α-cristobalite SiO₂(101) surface with 2.4 OSi(CH3)3 and 2.4 OH groups per nm², N atom (in N2O; bonded to N, and to C of the surface; accepting an H bond from O) of reacted N2O (turned into CH3N2O (with CH3 from the slab, on Si)), coverage 0.61 per nm² by r2SCAN ΔSCF on r2SCAN+rVV10 geometries (remark: not checked against measurements; one of several forms of this termination; other products may be lower; less sure, as electrons probably drifted into a level that the hole pulls down) → core-level N 1s binding-energy shift (relative to N bonded to N in gaseous N2O) -3.37 eV, final-state (screening) part of the N 1s shift (relative to N bonded to N in gaseous N2O) -2.18 eV